{"formula": "C11H16Cl2HgN4", "sg": "P-1", "xc": "r2SCAN+rVV10", "average QTAIM charge of N [e]": -0.83, "average QTAIM charge of H [e]": 0.06, "average QTAIM charge of Hg [e]": 0.94, "average QTAIM charge of C [e]": 0.23, "average QTAIM charge of Cl [e]": -0.57}
{"formula": "ordered Zr2Sn0.5Ge0.5", "sg": "P4/mcc", "xc": "DFT-r2SCAN", "number of 4s electrons per germanium atom in filled states": 1.3, "centre of gravity of the occupied Ge 4s states with respect to the Fermi energy [eV]": -8.88, "number of 4p electrons per germanium atom in filled states": 3.0, "centre of gravity of the occupied Ge 4p states with respect to the Fermi energy [eV]": -2.88}
{"formula": "HgLi2Rb3F8", "sg": "P-3m1", "xc": "DFT-r2SCAN", "abs(m_spin) on Hg (SOC) [μ_B]": 0.22, "total spin mag. moment incl. SO coupling [μB per formula unit]": 0.98}
{"formula": "copper silver selenide", "sg": "Cm", "xc": "r2SCAN+rVV10", "energy separation between the two highest valence bands [eV]": 0.52}
{"formula": "Ga2NiSr", "sg": "Cmcm", "xc": "DFT-r2SCAN", "B0 [GPa]": 63}
{"formula": "CsRb2Te2", "sg": "Cmcm", "xc": "r2SCAN+rVV10", "imaginary part of the interband dielectric function at 3 eV": 3.7, "imaginary part of the interband dielectric function at 5 eV": 4.7}
{"formula": "PuNp2K3Te6", "sg": "C2/m", "xc": "r2SCAN+rVV10", "average volume per atom [Å3/atom]": 36.6}
{"formula": "Cu2Y5Sb", "sg": "I4/mcm", "xc": "DFT-r2SCAN", "density of states at the Fermi level [per eV per atom]": 0.88}
{"formula": "GaCu2Ni5", "sg": "I4/mmm", "xc": "DFT-r2SCAN", "average QTAIM charge of Ni [e]": -0.10, "average QTAIM charge of Cu [e]": 0.02, "average QTAIM charge of Ga [e]": 0.45}
{"formula": "Sn2La6ON", "sg": "Fm-3m", "xc": "r2SCAN+rVV10", "average QTAIM charge of La [e]": 1.21, "average QTAIM charge of Sn [e]": -1.95, "average QTAIM charge of O [e]": -1.48, "average QTAIM charge of N [e]": -1.86}
{"formula": "Ga5AuSc", "sg": "P4/mmm", "xc": "DFT-r2SCAN", "R(450 nm) [%]": 64, "R(550 nm) [%]": 64, "R(633 nm) [%]": 65, "R(650 nm) [%]": 66}
{"formula": "RbIrCdIn2", "sg": "P4/mmm", "xc": "DFT-r2SCAN", "average QTAIM charge of Rb [e]": 0.72, "average QTAIM charge of Ir [e]": -1.38, "average QTAIM charge of Cd [e]": 0.12, "average QTAIM charge of In [e]": 0.27}
{"formula": "RhRuTiHf", "sg": "P4mm", "xc": "DFT-r2SCAN", "Hf 5d partial density of states at the Fermi level per eV per Hf atom": 0.46, "Ti 3d partial density of states at the Fermi level per eV per Ti atom": 0.94, "Ru 4d partial density of states at the Fermi level per eV per Ru atom": 0.36, "Rh 4d partial density of states at the Fermi level per eV per Rh atom": 0.64}
{"formula": "Rh3Ni2W", "sg": "Cmmm", "xc": "DFT-r2SCAN", "net spin moment [μB/atom]": 0.29}
{"formula": "ZnPbBr4", "sg": "I4_1/amd", "xc": "DFT-HSE06", "calculated energy band gap [eV]": 4.23}
{"formula": "CrAgKBr6", "sg": "P312", "xc": "r2SCAN+U+rVV10", "average Bader volume per K atom [Å3]": 21.8, "average Bader volume per Ag atom [Å3]": 17.9, "average Bader volume per Cr atom [Å3]": 10.1, "average Bader volume per Br atom [Å3]": 37.2}